Calculated properties

We ran r2SCAN with spin–orbit coupling on monoclinic Bi4ZnO9 (P2/c) and found that its valence-band spin splitting Δ_v is 0.00 meV, its k-linear spin-splitting coefficient of the valence band is 0.00 eV Å, its CB spin splitting is 0.00 meV and its spin-splitting coefficient α_CB is 0.00 eV Å. We ran r2SCAN with spin–orbit coupling on NH4NbO(C2O4)2·4H2O (P21/m) and found that its valence-band spin splitting Δ_v is 0.00 meV, its k-linear spin-splitting coefficient of the valence band is 0.00 eV Å, its CB spin splitting is 0.00 meV and its spin-splitting coefficient α_CB is 0.00 eV Å. We ran r2SCAN with spin–orbit coupling on trigonal Sr2CdI6 (P-31m) and found that its valence-band spin splitting Δ_v is 0.00 meV, its k-linear spin-splitting coefficient of the valence band is 0.00 eV Å, its CB spin splitting is 0.00 meV and its spin-splitting coefficient α_CB is 0.00 eV Å. We ran r2SCAN with spin–orbit coupling on orthorhombic CsRb2F3 (Immm) and found that its valence-band spin splitting Δ_v is 0.00 meV, its k-linear spin-splitting coefficient of the valence band is 0.00 eV Å, its CB spin splitting is 0.00 meV and its spin-splitting coefficient α_CB is 0.00 eV Å. We ran r2SCAN with spin–orbit coupling on triclinic ZnTaO3F (P-1) and found that its valence-band spin splitting Δ_v is 0.00 meV, its k-linear spin-splitting coefficient of the valence band is 0.00 eV Å, its CB spin splitting is 0.00 meV and its spin-splitting coefficient α_CB is 0.00 eV Å. We ran r2SCAN with spin–orbit coupling on monoclinic RbNaLa2Br8 (P2/m) and found that its valence-band spin splitting Δ_v is 0.00 meV, its k-linear spin-splitting coefficient of the valence band is 0.00 eV Å, its CB spin splitting is 0.00 meV and its spin-splitting coefficient α_CB is 0.00 eV Å. We ran r2SCAN with spin–orbit coupling on FrAg2Br3 (Cmcm) and found that its valence-band spin splitting Δ_v is 0.00 meV, its k-linear spin-splitting coefficient of the valence band is 0.00 eV Å, its CB spin splitting is 0.00 meV and its spin-splitting coefficient α_CB is 0.00 eV Å. We ran r2SCAN with spin–orbit coupling on hexagonal Cs4K2SbAs (P-6m2) and found that its valence-band spin splitting Δ_v is 0.00 meV and its CB spin splitting is 0.00 meV. When monoclinic NaGeAs3 (P21/m) is calculated with r2SCAN with spin–orbit coupling, the valence-band spin splitting Δ_v is 0.00 meV, the k-linear spin-splitting coefficient of the valence band is 0.00 eV Å, the CB spin splitting is 0.00 meV and the spin-splitting coefficient α_CB is 0.00 eV Å. We ran r2SCAN with spin–orbit coupling on tetragonal RbKLi2Te2 (P4mm) and found that its valence-band spin splitting Δ_v is 0.00 meV and its CB spin splitting is 0.00 meV. When triclinic ZnTiO3 (P-1) is calculated with r2SCAN with spin–orbit coupling, the valence-band spin splitting Δ_v is 0.00 meV, the k-linear spin-splitting coefficient of the valence band is 0.00 eV Å, the CB spin splitting is 0.00 meV and the spin-splitting coefficient α_CB is 0.00 eV Å. When monoclinic K2ZrBr2Cl4 (C2/m) is calculated with r2SCAN with spin–orbit coupling, the valence-band spin splitting Δ_v is 0.00 meV, the k-linear spin-splitting coefficient of the valence band is 0.00 eV Å, the CB spin splitting is 0.00 meV and the spin-splitting coefficient α_CB is 0.00 eV Å. We ran r2SCAN with spin–orbit coupling on triclinic KAsBrF3 (P-1) and found that its valence-band spin splitting Δ_v is 0.00 meV, its k-linear spin-splitting coefficient of the valence band is 0.00 eV Å, its CB spin splitting is 0.00 meV and its spin-splitting coefficient α_CB is 0.00 eV Å. We ran r2SCAN with spin–orbit coupling on FrTlO (C2/m) and found that its valence-band spin splitting Δ_v is 0.00 meV, its k-linear spin-splitting coefficient of the valence band is 0.00 eV Å, its CB spin splitting is 0.00 meV and its spin-splitting coefficient α_CB is 0.00 eV Å. We ran r2SCAN with spin–orbit coupling on monoclinic YSbSe3 (P21/m) and found that its valence-band spin splitting Δ_v is 0.00 meV, its k-linear spin-splitting coefficient of the valence band is 0.00 eV Å, its CB spin splitting is 0.00 meV and its spin-splitting coefficient α_CB is 0.00 eV Å. We ran r2SCAN with spin–orbit coupling on orthorhombic RhS2 (Pnma) and found that its valence-band spin splitting Δ_v is 0.00 meV, its k-linear spin-splitting coefficient of the valence band is 0.00 eV Å, its CB spin splitting is 0.00 meV and its spin-splitting coefficient α_CB is 0.00 eV Å. We ran r2SCAN with spin–orbit coupling on monoclinic C8H8N2O4S2 (P21/c) and found that its valence-band spin splitting Δ_v is 0.00 meV, its k-linear spin-splitting coefficient of the valence band is 0.00 eV Å, its CB spin splitting is 0.00 meV and its spin-splitting coefficient α_CB is 0.00 eV Å. We ran r2SCAN with spin–orbit coupling on C13H17ClN2O3S (P-1) and found that its valence-band spin splitting Δ_v is 0.00 meV, its k-linear spin-splitting coefficient of the valence band is 0.00 eV Å, its CB spin splitting is 0.00 meV and its spin-splitting coefficient α_CB is 0.00 eV Å. We ran r2SCAN with spin–orbit coupling on triclinic C6H7BrO4 (P-1) and found that its valence-band spin splitting Δ_v is 0.00 meV, its k-linear spin-splitting coefficient of the valence band is 0.00 eV Å, its CB spin splitting is 0.00 meV and its spin-splitting coefficient α_CB is 0.00 eV Å. When tetragonal PbSbSe2F (P4/nmm) is calculated with r2SCAN with spin–orbit coupling, the valence-band spin splitting Δ_v is 0.00 meV, the k-linear spin-splitting coefficient of the valence band is 0.00 eV Å, the CB spin splitting is 0.00 meV and the spin-splitting coefficient α_CB is 0.00 eV Å. When In3GaO6 (Ia-3) is calculated with r2SCAN with spin–orbit coupling, the valence-band spin splitting Δ_v is 0.00 meV, the k-linear spin-splitting coefficient of the valence band is 0.00 eV Å, the CB spin splitting is 0.00 meV and the spin-splitting coefficient α_CB is 0.00 eV Å. We ran r2SCAN with spin–orbit coupling on rhombohedral Cs2Pt(IO3)6 (R-3) and found that its valence-band spin splitting Δ_v is 0.00 meV, its k-linear spin-splitting coefficient of the valence band is 0.00 eV Å, its CB spin splitting is 0.00 meV and its spin-splitting coefficient α_CB is 0.00 eV Å. When monoclinic BaCaTiO4 (P21/m) is calculated with r2SCAN with spin–orbit coupling, the valence-band spin splitting Δ_v is 0.00 meV, the k-linear spin-splitting coefficient of the valence band is 0.00 eV Å, the CB spin splitting is 0.00 meV and the spin-splitting coefficient α_CB is 0.00 eV Å. We ran r2SCAN with spin–orbit coupling on monoclinic ReO2F3 (P21/c) and found that its valence-band spin splitting Δ_v is 0.00 meV, its k-linear spin-splitting coefficient of the valence band is 0.00 eV Å, its CB spin splitting is 0.00 meV and its spin-splitting coefficient α_CB is 0.00 eV Å.